compound & system & functional & final-state length of the newly formed Si–H bond [Å] \\
\hline
Si(111):H (1 H per top Si) & etch step (*Si)GeHF2 + HCl(g) → *SiH + GeHClF2(g) (HCl breaking the last Ge-Si back bond), 1.15 nm² supercell & r2SCAN+rVV10 & 1.50 \\